Q: What does transition-state theory on r²SCAN-D4//PBE0-D3(BJ) give for the gas-phase reaction GaI3 + H2S → GaI2(SH) + HI (remark: not checked against measurements; the saddle lies below the separated products; the barrier from the reactants' complex may be much higher)?
A: The log10 of the pseudo-first-order rate constant in s⁻¹ at 100 Pa of co-reactant and 200 °C is 0.2, the log10 of the pseudo-first-order rate constant in s⁻¹ at 100 Pa of co-reactant and 300 °C is 0.7 and the log10 of the pseudo-first-order rate constant in s⁻¹ at 100 Pa of co-reactant and 400 °C is 1.0.

Q: What does transition-state theory on PBE0-D3(BJ) give for the gas-phase reaction Mo(iPrCp)2H2 + NH3 → Mo(iPrCp)2H(NH2) + H2 (remark: not checked against measurements; the barrier from the reactants' complex may be much higher)?
A: The log10 of the pseudo-first-order rate constant in s⁻¹ at 100 Pa of co-reactant and 200 °C is -26.3, the log10 of the pseudo-first-order rate constant in s⁻¹ at 100 Pa of co-reactant and 300 °C is -21.3 and the log10 of the pseudo-first-order rate constant in s⁻¹ at 100 Pa of co-reactant and 400 °C is -17.7.

Q: What does transition-state theory on PBE0-D3(BJ) give for the gas-phase reaction MgEt2 + NH3 → MgEt(NH2) + C2H6 (remark: not checked against measurements; the barrier from the reactants' complex may be much higher)?
A: The log10 of the pseudo-first-order rate constant in s⁻¹ at 100 Pa of co-reactant and 200 °C is 3.1, the log10 of the pseudo-first-order rate constant in s⁻¹ at 100 Pa of co-reactant and 300 °C is 3.0 and the log10 of the pseudo-first-order rate constant in s⁻¹ at 100 Pa of co-reactant and 400 °C is 3.0.

Task: estimate the transition-state theory on PBE0-D3(BJ) result for the gas-phase reaction VBr4 + H2O → VBr3(OH) + HBr (remark: not checked against measurements; the barrier from the reactants' complex may be much higher).
Answer: log10 of the pseudo-first-order rate constant in s⁻¹ at 100 Pa of co-reactant and 200 °C -1.3, log10 of the pseudo-first-order rate constant in s⁻¹ at 100 Pa of co-reactant and 300 °C -0.5 and log10 of the pseudo-first-order rate constant in s⁻¹ at 100 Pa of co-reactant and 400 °C 0.0

Task: estimate the transition-state theory on PBE0-D3(BJ) result for the gas-phase reaction SiBr4 + H2S → SiBr3(SH) + HBr (remark: not checked against measurements; the barrier from the reactants' complex may be much higher).
Answer: log10 of the pseudo-first-order rate constant in s⁻¹ at 100 Pa of co-reactant and 200 °C -10.9, log10 of the pseudo-first-order rate constant in s⁻¹ at 100 Pa of co-reactant and 300 °C -8.4 and log10 of the pseudo-first-order rate constant in s⁻¹ at 100 Pa of co-reactant and 400 °C -6.7

Q: What does transition-state theory on ωB97M-V//PBE0-D3(BJ) give for the gas-phase reaction TaF5 + NH3 → TaF4(NH2) + HF (remark: not checked against measurements; the saddle lies below the separated products; the barrier from the reactants' complex may be much higher)?
A: The log10 of the pseudo-first-order rate constant in s⁻¹ at 100 Pa of co-reactant and 200 °C is -2.2, the log10 of the pseudo-first-order rate constant in s⁻¹ at 100 Pa of co-reactant and 300 °C is -1.2 and the log10 of the pseudo-first-order rate constant in s⁻¹ at 100 Pa of co-reactant and 400 °C is -0.6.

Task: estimate the transition-state theory on CCSD(T)//PBE0-D3(BJ) result for the gas-phase reaction Pt(MeCp)Me3 + H2 → Pt(MeCp)HMe2 + CH4 (remark: not checked against measurements; oxidative addition wasn't searched).
Answer: log10 of the pseudo-first-order rate constant in s⁻¹ at 100 Pa of co-reactant and 200 °C -16.7, log10 of the pseudo-first-order rate constant in s⁻¹ at 100 Pa of co-reactant and 300 °C -13.1 and log10 of the pseudo-first-order rate constant in s⁻¹ at 100 Pa of co-reactant and 400 °C -10.6

Q: What does transition-state theory on ωB97M(2)//PBE0-D3(BJ) give for the gas-phase reaction Rh(Me-amd)(cod) + H2 → RhH(cod) + HMe-amd (Me-amd: N,N'-dimethylacetamidinato, cod: 1,5-cyclooctadiene) (remark: not checked against measurements; the saddle lies below the separated products; oxidative addition wasn't searched)?
A: The log10 of the pseudo-first-order rate constant in s⁻¹ at 100 Pa of co-reactant and 200 °C is -6.5, the log10 of the pseudo-first-order rate constant in s⁻¹ at 100 Pa of co-reactant and 300 °C is -3.6 and the log10 of the pseudo-first-order rate constant in s⁻¹ at 100 Pa of co-reactant and 400 °C is -2.5.